Computed values

PBEsol predicts that BaSrZr2O6 [Fm-3m] has a unit-cell parameter a of 8.306 Å, a density of 5.836 g/cm³, a ⟨dNN⟩ of 2.248 Å, a shortest O–X distance (X in the first shell) of 2.076 Å and a first-shell O bond distance (max.) of 2.076 Å.

PBE gives Ag2CO3 [C2/m] a me* of 0.55 m_e.

GFN1-xTB (tight binding) gives TiSi4C5 [P3m1] an incompressibility of 192 GPa.

SevenNet-0 (machine-learned potential) gives HfZrTaN3 [P3m1] an elastic constant C44 of 115.9 GPa, a Poisson's ratio (Hill) of 0.381, a longitudinal sound velocity vl (polycrystalline) of 5.876 km s⁻¹, an aggregate shear-wave velocity VS of 2.573 km s⁻¹ and a Debye temperature ΘD from the average sound velocity of 382.3 K.

r²SCAN+rVV10 predicts that HfZr3S2Se6 [Pm] (remark: doubtful: it includes the strain energy of another functional's geometry) has a formation energy of -1.64 eV/atom.

HSE06@PBE gives Li3PS4 [I-42m] a theoretical band gap of 4.01 eV.

PBE gives Li5PS4Cl2 [Amm2] (+1% biaxial strain in the (001) plane) an E_strained − E_unstrained of 0.767 meV atom⁻¹ and an average in-plane stress (tensile positive) of 0.631 GPa.

r²SCAN predicts that a two-dimensional structure of TiZr2S6 (+1.2% uniaxial strain in its plane, at right angles to a shortest lattice vector) has an E_vac − E_VBM of 6.50 eV.